First-principles data

Crystal  Case  Theory  Surface energy [J/m^2]
nickeline (nickel arsenide)  (11-20) face, slab thickness = 5.4 Å  PET-OMat-S (machine-learned potential)  1.0